DFT results

## an isolated pair of neutral Sn and Au atoms, lowest electronic state found, relative to the separate atoms
scalar-relativistic PBE0 results
remark: not checked against measurements
interaction energy ΔE_int at 0.4 Å: 8575.2 eV
interaction energy ΔE_int at 0.45 Å: 5977.8 eV
interaction energy ΔE_int at 0.5 Å: 4313.6 eV
interaction energy ΔE_int at 0.6 Å: 2408.6 eV
interaction energy ΔE_int at 0.7 Å: 1390.7 eV
interaction energy ΔE_int at 0.8 Å: 825.5 eV

## the gas-phase reaction AlH2(EtCp) → AlH2(CH3) + cyclo[C(CH2)CHCHCHCH]
PBE0-D3(BJ) results
remark: not checked against measurements
reaction enthalpy Δ_rH at T = 298 K: 176.8 kJ/mol
ΔrS at 298 K, 1 bar: 179 J/(mol K)

## the reaction CH2N(CH2)CHC(CH2)O* → CH2NCHC(CH2)O* + CH2* on Cu(111)
rev-vdW-DF2 results
TS N···C distance (bond cleavage): 2.21 Å
TS imaginary mode frequency with a frozen slab (absolute value): 211 1/cm
transition-state net Bader charge of the adsorbate: -1.18 e
ΔZPE‡ (forward): -0.19 eV

## gaseous NbI3, name: niobium triiodide
ωB97X-D3(BJ) results
q_Hirshfeld(Nb): 0.40 e
minimum Hirshfeld charge on a single I atom: -0.15 e
maximum Hirshfeld atomic charge q_max(I): -0.10 e
spin population (Hirshfeld) of the niobium atom: 1.83
least positive Hirshfeld spin population of any iodine atom: 0.01
maximum Hirshfeld spin population on a single I atom: 0.08

## insertion CrO2Cl2(g) + SiH2(g) → CrO2(SiH2Cl)Cl(g)
r²SCAN-D4//ωB97X-D3(BJ) results
remark: the same calculation in ωB97M-V missed its lab check on transition metals' reaction enthalpies; a species has a lower, rearranged form
enthalpy change of the reaction at 298 K: -267.3 kJ/mol

## AlMe2Cl adsorbed on Si(110) with one H on each top Si atom, 0.80 intact molecules per nm²
RPBE-D3//r²SCAN+rVV10 results
remark: not checked against measurements
E(adsorbate/surface) − E(surface) − ½E([AlMe2Cl]2): 0.12 eV

## Ru(0001) (clean surface), ordered monolayer of the sulfonic acid C4H10O3S (R-SO3H → RSO3* + ½ H2, R = butyl)
BEEF-vdW on rev-vdW-DF2 geometries results
remark: this kind of calculation missed its lab check
surface coverage that minimizes the energy per molecule (out of 3.17, 3.97 and 4.54): 3.97 molecules/nm²

## decomposition CH3O* → HCHO* + H* over Si-terminated IrSi(011), indexed with b < a < c
harmonic transition-state theory on RPBE//rev-vdW-DF2 results
200 °C forward rate constant, log10(k/s⁻¹): -2.9
300 °C forward rate constant, log10(k/s⁻¹): -0.3
400 °C forward rate constant, log10(k/s⁻¹): 1.4
log10 of the reverse reaction rate per site in s⁻¹ at unit coverages and 300 °C: 5.3

## glassy In2O3, O atom (bonded to 4 In at 2.16 to 2.44 Å), quenched sample no. 3, free of defects
r²SCAN with semicore states results
remark: such values missed their lab check; a learned potential made the glass
¹⁷O quadrupole coupling constant (C_Q): 2.87 MHz

## the gas-phase dissociative ionization e⁻ + GaCl2(OH) → GaCl(OH)⁺ + Cl + 2 e⁻
B2GP-PLYP-D3(BJ)//ωB97X-D3(BJ) results
remark: not checked against measurements
minimum energy thermochemically required for the reaction at 0 K: 12.11 eV

## Si dangling bond (backed by three Si) near the interface of HfO2/SiO2 on Si(001) (model 2), d = 0.8 Å into Si, interface 1: upper Si(001)/SiO2
HSE06 hybrid DFT results
remark: one site in one model; this method failed its lab check
vertical trap level E_T − E_V(Si) for charge 0 → -1: 1.16 eV
ionic relaxation energy in charge state -1 after a vertical transition from charge state 0: 0.35 eV
vertical trap level E_T − E_V(Si) for charge -1 → 0: 0.33 eV
ionic relaxation energy in charge state 0 after a vertical transition from charge state -1: 0.48 eV
configuration-coordinate difference ΔQ between the 0 and -1 charge states: 4.9 amu^½ Å

## otherwise H-covered 4H-SiC(0001) with bilayer steps, reaction SiF4(g) → SiF3* + F* (dissociative adsorption) at two neighbouring atoms of a step's edge (bare C and bare C), 2.62 nm² cell
transition-state theory on HSE06-D3(BJ)//r²SCAN+rVV10 results
remark: r2SCAN+rVV10 missed its lab check on barriers; a barrierless path may exist; a spin crossing wasn't calculated
log10 of the rate in s⁻¹ per unoccupied site for gas-phase reactant at 1 Torr crossing the barrier at 1100 °C: -2.5
log10 of the rate in s⁻¹ per unoccupied site for gas-phase reactant at 1 Torr crossing the barrier at 1350 °C: -1.6
log10 of the rate in s⁻¹ per unoccupied site for gas-phase reactant at 1 Torr crossing the barrier at 1600 °C: -1.0